hydroxylated (101) face of α-cristobalite SiO2 with 4.9 OH nm⁻² present as single silanols, band of the umbrella of CH3 bonded to Si (3 modes per cell) at the reacting site before the step O-SiMe3* + SiCl4 → O-SiCl3* + SiMe3Cl (earlier: SiMe3(NMe2) binds at O-H and loses NMe2 as HNMe2), 1.6 nm² cell; r²SCAN+rVV10 (remark: not checked against measurements); infrared intensity per cell for polarization perpendicular to the surface: 19 km/mol